[LAK on r2SCAN geometries] GaN:Pb (P6₃mc) with [Pb] = 6.1×10²⁰ cm⁻³ (1.39% of Ga sites), periodically doped with neutral impurities, r2SCAN cell parameters from before doping, excluding SOC (remark: not checked against measurements): valence-band shift ΔEv relative to the undoped crystal, aligned at the host cores = 0.000 eV, VBM spectral weight = 98 %, proportion of the VBM wavefunction residing on Pb = 0.4 %, valence band edge spin splitting (minority minus majority) = 0.019 eV
[r2SCAN on r2SCAN+rVV10 geometries] unsupported 8-cation-layer (001) slab cleaved from ferroelectric o-Hf₀.₅Zr₀.₅O₂ (Pca21), polarization along c, alternating Hf and Zr planes, 1 F⁻ adsorbed on the positive surface and as many O replaced by F on the negative surface per 26 Å² cell (remark: not checked against measurements; rough, as the bare film leaves this phase): ΔE per added surface charge pair vs. the bare slab (HF consumed, H₂O released, ΔE < 0 is favorable) = -1.327 eV